DFT results

* α-cristobalite SiO2(101) with a single-silanol density of 4.9 nm⁻², loss peak (mostly the umbrella of CH3 bonded to Si) in the infrared difference spectrum (after less before, reacting groups only, field normal to the surface, 20 cm-1 line width) of the step O-SiMe3* + AlCl3 → O-AlCl2* + SiMe3Cl (earlier: SiMe3(NMe2) binds at O-H and loses NMe2 as HNMe2), slab model with a cell area of 1.6 nm²: r2SCAN+rVV10 (remark: such values missed their lab check in r2SCAN+rVV10; the product may have lower forms) harmonic vibrational frequency 1284 cm⁻¹